Computed values

formula, symmetry, case, theory, first-shell Hf bond distance (max.) [angstrom], (V − V0)/V0 [%]
monoclinic Hf2IrSi2, "C2/m, No. 12", at 6 GPa, r²SCAN, 3.403, -2.852
monoclinic TiHfZrTaSe8, "Cm, No. 8", at 4 GPa, r2SCAN+D3(BJ), 2.656, -8.208